zinc-blende AsGa [F-43m, no. 216], Si–vacancy complex (Si_Ga–Va_Ga), charge 0, spin 1, about C1 symmetry, nucleus: As with 3 Ga at 2.43 to 2.46 Å, 3.66 Å from the atom with the most spin / DFT-HSE06 (remark: the ground state is unsure; rough, as it's sensitive to the k-mesh; the isotropic part lacks core polarization; in a test radical the isotropic part was over 25% off the all-electron value) / isotropic part of the ⁷⁵As hyperfine interaction 149 MHz / ⁷⁵As anisotropic HFCC (A∥ − A_iso)/2 14.1 MHz